We ran ωB97M-V/SMD//B3LYP-D4 on the aqueous cleavage of the Si-N bond of Si(OPO(OH)2)(OH)2-NHSiH3 (a cluster model of nitride in phosphoric acid) by water (3 additional explicit water molecules, pure water, associative mechanism) (remark: this method missed its lab check) and found that its ΔE_el(separated reactants → reactant complex) is -74.6 kJ/mol, its ΔE_elec of TS1 (Si-O formation) vs. separated reactants is -57.1 kJ/mol, its electronic energy of formation of the first intermediate (adduct) from the isolated reactants is -70.9 kJ/mol, its ΔE_elec of the H-transfer transition state TS2 vs. separated reactants is -67.0 kJ/mol, its electronic energy of the second intermediate (adduct) relative to the isolated reactants is -92.5 kJ/mol and its ΔE(TS3, Si–N cleavage) relative to isolated reactants is -69.3 kJ/mol.